DFT results

Formula, Space group, Case, Method, Result
IrPt2Cu, "Pmmm, orthorhombic", -, PBEsol, lowest q = 0 optical phonon frequency ν_opt (minus sign if imaginary) 98.16 cm-1
wurtz-stannite Ag2CdSiS4, -, (010)-plane biaxial strain: -1.2%, PBEsol, lowest q = 0 optical phonon frequency ν_opt (minus sign if imaginary) 31.69 cm-1
Cs2ZnCl4, "I4/mmm, tetragonal", -, PET-OMat-S (machine-learned potential), lowest q = 0 optical phonon frequency ν_opt (minus sign if imaginary) -79.90 cm-1
Ba4PoTe3, "Pm-3m, cubic", "+2.4% (001) biaxial strain, out-of-plane dimension fixed", PBEsol, lowest q = 0 optical phonon frequency ν_opt (minus sign if imaginary) 36.29 cm-1; average electronic part of the relative permittivity 6.254; directionally averaged long-wavelength refractive index 2.501
CaHfPt2Sn, "I-4m2, tetragonal", in the unit cell of CaTiPt2Sn, HSE06, lowest q = 0 optical phonon frequency ν_opt (minus sign if imaginary) 88.13 cm-1
Ti4PdHg, "P4/mmm, tetragonal", -, r2SCAN, lowest q = 0 optical phonon frequency ν_opt (minus sign if imaginary) 78.93 cm-1
ordered Cd0.5Zn0.5PbSb2, "I-4, tetragonal", -, r2SCAN, lowest q = 0 optical phonon frequency ν_opt (minus sign if imaginary) 33.31 cm-1
α-MoTe2, -, "[11-20], [0001] shear strain component = +1.2%", r²SCAN+rVV10, lowest q = 0 optical phonon frequency ν_opt (minus sign if imaginary) 23.41 cm-1
Be3Zn3Se5Te, "P3m1, trigonal", -, PET-OMAD-S (machine-learned potential), lowest q = 0 optical phonon frequency ν_opt (minus sign if imaginary) 33.25 cm-1
LiAgGa2S4, "I-4, tetragonal", -, PBEsol, lowest q = 0 optical phonon frequency ν_opt (minus sign if imaginary) 60.68 cm-1; average electronic part of the relative permittivity 6.130; directionally averaged long-wavelength refractive index 2.476; optical birefringence (extraordinary minus ordinary) -0.001
epsilon-TaN, "P-62m, hexagonal", external pressure of 6 GPa, PBEsol, lowest q = 0 optical phonon frequency ν_opt (minus sign if imaginary) 150.3 cm-1
Ca2MgO3, "Immm, orthorhombic", external pressure of 4.5 GPa, PBEsol, lowest q = 0 optical phonon frequency ν_opt (minus sign if imaginary) 119.4 cm-1; average electronic part of the relative permittivity 3.751; directionally averaged long-wavelength refractive index 1.937